| crystal | space group | theory | remark | formation energy [eV per atom] |
|---|---|---|---|---|
| HfPtSSe3 | P3m1 | GGA-PBE | doubtful: it includes the strain energy of another functional's geometry | -0.93 |
| HgMnTe2 | Cm | WC | doubtful: it includes the strain energy of another functional's geometry | -0.03 |
| AlB2N2Sb | Cm | PW91 | doubtful: it includes the strain energy of another functional's geometry | -0.46 |
| ordered Mg0.5Hg0.5S0.75Se0.25 | R3m | MACE-MPA-0 (machine-learned potential) | - | -0.74 |
| Mn3CoNi2P3 | Amm2 | PET-OMat-S (machine-learned potential) | - | -0.60 |
| YNi2Ge | Pnma | GGA-PBE | - | -0.63 |
| KLaRu2Se6 | P4/mmm | BLYP | doubtful: it includes the strain energy of another functional's geometry | -0.65 |
| Li2CuTeS3I | Cm | WC | doubtful: it includes the strain energy of another functional's geometry | -0.58 |